Computed values

| Compound | Symmetry | System | Method | Remark | Result |
|---|---|---|---|---|---|
| cadmium metagermanate ilmenite | - | - | DFT (LDA) | - | average high-frequency dielectric constant 4.628; long-wavelength index of refraction (isotropic average) 2.151; double refraction (n_e − n_o) 0.029 |
| Cd3Nb2O8 | C2/m | - | r2SCAN+D3(BJ)-ATM | - | average high-frequency dielectric constant 3.932; long-wavelength index of refraction (isotropic average) 1.983 |
| SnAl2Si3O11 | P1, no. 1 | - | r2SCAN+D3(BJ) | - | average high-frequency dielectric constant 2.572; long-wavelength index of refraction (isotropic average) 1.604 |
| HfZnCu2S4 | I-42m, no. 121 | -0.8% biaxial strain in the (001) plane | DFT-PBEsol | doubtful | average high-frequency dielectric constant 8.668; long-wavelength index of refraction (isotropic average) 2.944 |